DFT results

We ran r²SCAN on AgAu7 [Fm-3m, cubic] and found that its states at the Fermi level is 0.26 per eV per atom.

We ran r²SCAN on Sr2Ni2Au [Immm, orthorhombic] and found that its nearest neighbours (Ni–Ni) is 2.50 Å, its nearest neighbours (Ni–Au) is 2.64 Å and its nearest neighbours (Sr–Ni) is 3.10 Å.